amorphous In-Ga-Zn-O (In:Ga:Zn = 3:2:1), H atom (of a hydroxyl; nearest O at 0.998 and 1.69 Å; its O has Ga at 1.92 Å (which has 4 O), In at 2.17 Å (6 O), In at 2.46 Å (6 O)) at interstitial H (charge +1; as a hydroxyl; nearest metals Ga at 2.5 Å, In at 2.6 Å, Ga at 2.6 Å, In at 2.7 Å and In at 2.8 Å)
functional: LAK on r²SCAN geometries
remark: such values missed their lab check, which had only other elements; a learned potential made the glass
²H quadrupolar coupling constant (C_Q): 0.192 MHz
electric-field-gradient (EFG) asymmetry η: 0.04

amorphous ternary oxide containing gallium and zinc in a mole ratio of 1 to 1, H atom (of a hydroxyl; nearest O at 0.981 and 1.77 Å; its O has Ga at 1.88 Å (which has 4 O), Zn at 1.94 Å (4 O)) at interstitial H (charge +1; as a hydroxyl; nearest metals Zn at 2.3 Å, Zn at 2.3 Å, Ga at 2.4 Å, Zn at 2.5 Å and Ga at 3.0 Å)
functional: LAK on r²SCAN geometries
remark: such values missed their lab check, which had only other elements; a learned potential made the glass
²H quadrupolar coupling constant (C_Q): 0.234 MHz
electric-field-gradient (EFG) asymmetry η: 0.07

amorphous In-Ga-Zn oxide (In:Ga:Zn = 1:3:2), H atom (neighbours Zn at 1.57 Å (which has 3 O), Ga at 1.94 Å (3 O); nearest O at 2.48 and 2.77 Å) at an O vacancy holding one H (charge -1; as H on metal; the missing O was bonded to 2 Ga and 1 Zn; nearest metals Ga at 1.5 Å, Ga at 1.6 Å, Zn at 2.0 Å, Ga at 3.5 Å and Zn at 3.5 Å)
functional: LAK on r²SCAN geometries
remark: such values missed their lab check, which had only other elements; a learned potential made the glass; metals trap two of the electrons, and in HSE06 such forms are almost never as stable as charge +1
²H quadrupolar coupling constant (C_Q): 0.069 MHz
electric-field-gradient (EFG) asymmetry η: 0.25

amorphous In-Zn oxide (In:Zn = 1:2), H atom (of a hydroxyl; nearest O at 0.970 and 2.68 Å; its O has Zn at 2.00 Å (which has 4 O), Zn at 2.03 Å (4 O), Zn at 2.13 Å (4 O)) at interstitial H (charge -1; as a hydroxyl; nearest metals Zn at 2.3 Å, In at 2.4 Å, Zn at 2.5 Å, Zn at 2.6 Å and In at 3.1 Å)
functional: DFT-r2SCAN
remark: such values missed their lab check, which had only other elements; a learned potential made the glass; it may ionize in a larger cell; metals trap two of the electrons, and in HSE06 such forms are almost never as stable as charge +1; includes a lasting rearrangement of the glass
²H quadrupolar coupling constant (C_Q): 0.289 MHz
electric-field-gradient (EFG) asymmetry η: 0.03

amorphous ternary oxide containing indium and gallium in a mole ratio of 1 to 5, H atom (neighbours Ga at 1.62 Å (which has 3 O), In at 2.19 Å (5 O); nearest O at 2.57 and 2.75 Å) at an O vacancy holding one H (charge +1; as H on metal; the missing O was bonded to 1 In and 2 Ga; nearest metals Ga at 1.9 Å, Ga at 2.1 Å, In at 2.2 Å, Ga at 3.6 Å and Ga at 3.6 Å)
functional: HSE06 on r²SCAN geometries
remark: such values missed their lab check, which had only other elements; a learned potential made the glass
²H quadrupolar coupling constant (C_Q): 0.068 MHz
electric-field-gradient (EFG) asymmetry η: 0.24

amorphous ternary oxide containing indium and gallium in a mole ratio of 1 to 2, H atom (of a hydroxyl; nearest O at 1.013 and 1.65 Å; its O has Ga at 1.85 Å (which has 4 O), In at 2.35 Å (6 O), In at 2.49 Å (6 O)) at interstitial H (charge +1; as a hydroxyl; nearest metals Ga at 2.4 Å, In at 2.8 Å, Ga at 2.8 Å, In at 3.0 Å and Ga at 3.1 Å)
functional: DFT-r2SCAN
remark: such values missed their lab check, which had only other elements; a learned potential made the glass
²H quadrupolar coupling constant (C_Q): 0.169 MHz
electric-field-gradient (EFG) asymmetry η: 0.05

amorphous Ga-Zn oxide (Ga:Zn = 5:1), H atom (neighbours Ga at 1.54 Å (which has 3 O); nearest O at 2.33 and 2.42 Å) at an O vacancy with one H 2.8 Å away (charge -1; as H on metal; the missing O was bonded to 3 Ga; the metals nearest to the vacant site are Ga at 1.5 Å, Ga at 1.6 Å, Ga at 2.3 Å, Ga at 2.9 Å and Ga at 3.1 Å)
functional: LAK on r²SCAN geometries
remark: such values missed their lab check, which had only other elements; a learned potential made the glass; metals trap two of the electrons
²H quadrupolar coupling constant (C_Q): 0.085 MHz
electric-field-gradient (EFG) asymmetry η: 0.05

amorphous ternary oxide containing indium and zinc in a mole ratio of 2 to 1, H atom (neighbours In at 1.92 Å (which has 4 O), In at 2.03 Å (4 O); nearest O at 2.63 and 2.65 Å) at an O vacancy holding one H (charge +1; as H on metal; the missing O was bonded to 3 In and 1 Zn; nearest metals In at 2.1 Å, Zn at 2.4 Å, In at 2.6 Å, In at 2.7 Å and In at 3.0 Å)
functional: LAK on r²SCAN geometries
remark: such values missed their lab check, which had only other elements; a learned potential made the glass; includes a lasting rearrangement of the glass
²H quadrupolar coupling constant (C_Q): 0.045 MHz
electric-field-gradient (EFG) asymmetry η: 0.43

amorphous ternary oxide containing indium and gallium in a mole ratio of 2 to 1, H atom (neighbours In at 1.78 Å (which has 5 O), In at 1.93 Å (4 O); nearest O at 2.48 and 2.51 Å) at interstitial H (charge -1; as H on metal; nearest metals In at 1.8 Å, In at 1.9 Å, In at 2.9 Å, In at 3.0 Å and Ga at 3.7 Å)
functional: DFT-r2SCAN
remark: such values missed their lab check, which had only other elements; a learned potential made the glass; usually not the lowest form at this charge
²H quadrupolar coupling constant (C_Q): 0.069 MHz
electric-field-gradient (EFG) asymmetry η: 0.30

amorphous In-Ga-Zn-O (In:Ga:Zn = 4:1:1), H atom (of a hydroxyl; nearest O at 0.972 and 2.04 Å; its O has In at 2.09 Å (which has 5 O), In at 2.28 Å (6 O), In at 2.41 Å (6 O)) at interstitial H (charge +1; as a hydroxyl; nearest metals In at 2.5 Å, In at 2.5 Å, In at 2.8 Å, In at 3.0 Å and In at 3.3 Å)
functional: LAK on r²SCAN geometries
remark: such values missed their lab check, which had only other elements; a learned potential made the glass
²H quadrupolar coupling constant (C_Q): 0.281 MHz
electric-field-gradient (EFG) asymmetry η: 0.04

amorphous ternary oxide containing indium and zinc in a mole ratio of 5 to 1, H atom (of a hydroxyl; nearest O at 0.983 and 1.77 Å; its O has In at 2.18 Å (which has 6 O), In at 2.19 Å (5 O), In at 2.32 Å (6 O)) at interstitial H (charge +1; as a hydroxyl; nearest metals Zn at 2.3 Å, In at 2.4 Å, In at 2.4 Å, In at 2.6 Å and In at 3.7 Å)
functional: DFT-r2SCAN
remark: such values missed their lab check, which had only other elements; a learned potential made the glass
²H quadrupolar coupling constant (C_Q): 0.237 MHz
electric-field-gradient (EFG) asymmetry η: 0.03

amorphous ternary oxide containing gallium and zinc in a mole ratio of 1 to 5, H atom (of a hydroxyl; nearest O at 0.991 and 1.76 Å; its O has Ga at 1.90 Å (which has 4 O), Zn at 2.19 Å (4 O), Zn at 2.41 Å (4 O)) at interstitial H (charge +1; as a hydroxyl; nearest metals Zn at 2.4 Å, Ga at 2.5 Å, Zn at 2.6 Å, Zn at 2.6 Å and Zn at 2.8 Å)
functional: HSE06 on r²SCAN geometries
remark: such values missed their lab check, which had only other elements; a learned potential made the glass; includes a lasting rearrangement of the glass
²H quadrupolar coupling constant (C_Q): 0.220 MHz
electric-field-gradient (EFG) asymmetry η: 0.00

amorphous In-Ga-Zn-O (In:Ga:Zn = 1:1:4), H atom (of a hydroxyl; nearest O at 0.965 and 2.49 Å; its O has Zn at 1.93 Å (which has 4 O), In at 2.22 Å (7 O)) at interstitial H (charge -1; as a hydroxyl; nearest metals Zn at 2.5 Å, In at 2.6 Å, Zn at 2.9 Å, In at 2.9 Å and Zn at 3.4 Å)
functional: HSE06 on r²SCAN geometries
remark: such values missed their lab check, which had only other elements; a learned potential made the glass; metals trap two of the electrons, and in HSE06 such forms are almost never as stable as charge +1; includes a lasting rearrangement of the glass
²H quadrupolar coupling constant (C_Q): 0.308 MHz
electric-field-gradient (EFG) asymmetry η: 0.07

amorphous ternary oxide containing indium and gallium in a mole ratio of 1 to 1, H atom (neighbours Ga at 1.64 Å (which has 3 O), In at 1.91 Å (4 O); nearest O at 2.29 and 2.40 Å) at an O vacancy holding one H (charge -1; as H on metal; the missing O was bonded to 1 In and 3 Ga; nearest metals In at 1.5 Å, Ga at 1.7 Å, Ga at 2.1 Å, Ga at 2.7 Å and Ga at 3.0 Å)
functional: HSE06 on r²SCAN geometries
remark: such values missed their lab check, which had only other elements; a learned potential made the glass; metals trap two of the electrons, and in HSE06 such forms are almost never as stable as charge +1; includes a lasting rearrangement of the glass
²H quadrupolar coupling constant (C_Q): 0.075 MHz
electric-field-gradient (EFG) asymmetry η: 0.40

amorphous ternary oxide containing indium and zinc in a mole ratio of 1 to 1, H atom (neighbours Zn at 1.64 Å (which has 3 O), In at 1.93 Å (5 O), Zn at 2.19 Å (4 O); nearest O at 2.57 and 2.62 Å) at interstitial H (charge -1; as H on metal; nearest metals Zn at 1.6 Å, In at 1.9 Å, Zn at 2.2 Å, In at 3.2 Å and In at 3.2 Å)
functional: DFT-r2SCAN
remark: such values missed their lab check, which had only other elements; a learned potential made the glass; usually not the lowest form at this charge
²H quadrupolar coupling constant (C_Q): 0.051 MHz
electric-field-gradient (EFG) asymmetry η: 0.80